First-principles data

DFT-r2SCAN run on polar orthorhombic (Pca21) HfO₂ with Mn on 9.38% of the cation sites and compensating vacancies on 4.69% of the O sites, zero pressure, one Hf₂₉Mn₃O₆₁ SQS (remark: not checked against measurements; the polar phase is strongly distorted) finished: theoretical Eg (counting any defect levels) = 2.29 eV
HSE06 on r2SCAN+rVV10 geometries run on wurtzite AlN with Sc on 33.3% of the cation sites, stress-free, one quasi-random Al32Sc16N48 cell, uniform polarization reversal through the layered hexagonal structure finished: theoretical Eg (at the transition state) = 2.86 eV
HSE06 on r2SCAN+rVV10 geometries run on rutile-type TiO₂, C2/m film, (111) orientation, in-plane lattice interpolated 25% from unstrained toward RhO₂ (remark: not checked against measurements; its symmetry isn't settled) finished: theoretical Eg = 3.41 eV
DD-PBE0 on r2SCAN+rVV10 geometries run on rutile TiO2 with 1 Hf for Ti in 8 formula units, stress-free, space group C2/m (remark: not checked against measurements) finished: theoretical Eg = 3.23 eV
r2SCAN+rVV10 run on polar orthorhombic (Pca21) ZrO₂ with Gd on 6.25% of the cation sites and compensating vacancies on 1.56% of the O sites, epitaxially strained to the (001) plane of the polar phase at -1% biaxial strain, in its own lowest-energy orientation, single Zr₃₀Gd₂O₆₃ SQS (remark: not checked against measurements; 4f levels left out) finished: theoretical Eg (counting any defect levels) = 4.00 eV
HSE06 on r2SCAN+rVV10 geometries run on Er-doped rutile TiO₂ with 2 Er replacing Ti and 1 O vacancy per 16 formula units, lowest-energy configuration found, zero stress, space group P1 (remark: not checked against measurements; the rutile cell can't hold a distortion that may lower it; 4f levels left out) finished: theoretical Eg = 3.71 eV
DD-PBE0 on r2SCAN+rVV10 geometries run on BaZrO₃ with the perovskite structure, (111)-oriented film under 0% biaxial strain, space group C2/m (remark: not checked against measurements; its symmetry isn't settled) finished: theoretical Eg = 5.07 eV
r2SCAN+rVV10 run on an SnS-type monolayer of SnTe, at -4% biaxial strain, relaxed from a polar start (remark: not checked against measurements; it has no polar well) finished: theoretical Eg = 0.33 eV
HSE06 on r2SCAN+rVV10 geometries run on Ca-doped SrHfO₃ perovskite (6 Ca replacing Sr per 8 f.u.), single stress-free SQS cell, P21/m (remark: not checked against measurements) finished: theoretical Eg = 6.09 eV
r2SCAN+rVV10 run on polar orthorhombic (Pca21) HfO₂ with Ba on 3.12% of the cation sites and compensating vacancies on 1.56% of the O sites, (111) film, +1% biaxial strain, one Hf₃₁BaO₆₃ SQS (remark: not checked against measurements) finished: theoretical Eg (counting any defect levels) = 4.51 eV
HSE06 on r2SCAN+rVV10 geometries run on Y,Ta-codoped polar orthorhombic ZrO₂ (Pca2₁) with 6.25% Y and 6.25% Ta on the cation sites, Zr₂₈Y₂Ta₂O₆₄ SQS (one configuration), (001) film strained biaxially by -2%, collective polarization reversal, anions crossing the cation planes, Pbcm-mediated finished: theoretical Eg (at the transition state) = 5.16 eV
HSE06 on r2SCAN+rVV10 geometries run on Al:Hf₀.₅Zr₀.₅O₂ in the antipolar Pbca phase, 6.25 cation% Al, with compensating V_O on 1.56% of O sites, epitaxially strained to the (001) plane of the polar phase at 0% biaxial strain, in its own lowest-energy orientation, single Hf₁₅Zr₁₅Al₂O₆₃ SQS (remark: not checked against measurements) finished: theoretical Eg (counting any defect levels) = 5.31 eV
DD-PBE0 on r2SCAN+rVV10 geometries run on rutile-type TiO₂ with 1 P on the Ti sublattice and 1 N on the O sublattice per 8-formula-unit cell, lowest-energy configuration found, zero stress, space group P1 (remark: not checked against measurements) finished: theoretical Eg = 2.92 eV
HSE06 on r2SCAN+rVV10 geometries run on 5-layer stack of MoS2 in AbA BcB AbA BcB CaC stacking, stacking written from the bottom layer up, anion sites capitalized (remark: not checked against measurements) finished: theoretical Eg = 1.50 eV
HSE06 on r2SCAN+rVV10 geometries run on polar orthorhombic HfO₂ (space group 29) with a cation-site Ce fraction of 6.25%, Hf₃₀Ce₂O₆₄ SQS (one configuration), (001) film strained biaxially by -2%, collective polarization reversal, anions crossing the cation planes, Pbcm-mediated finished: theoretical Eg (at the transition state) = 3.95 eV
HSE06 on r2SCAN+rVV10 geometries run on monoclinic (P21/c) ZrO2 with La on 12.5% of the cation sites and compensating vacancies on 3.12% of the O sites, with the dopants clustered on neighbouring sites, stress-free, Zr28La4O62 cell (remark: not checked against measurements; a more distorted form of the stress-free monoclinic phase is lower) finished: theoretical Eg (counting any defect levels) = 5.31 eV